Calculated properties

| crystal | space group | case | method | PAW-sphere p spin population of the atom [electrons] |
|---|---|---|---|---|
| theta-alumina | #12 | complex formed by nitrogen incorporated on the oxygen sublattice and a vacancy on the aluminum sublattice (NO–VAl), charge +3, spin 1/2, on the Al site with 4 O at a mean 1.77 Å and the O site with 3 Al at a mean 1.83 Å, about Cs symmetry, nucleus: O with 1 N at 1.34 Å and 3 Al at 2.15 to 2.17 Å, 1.34 Å from the atom with the most spin | HSE | 0.100 |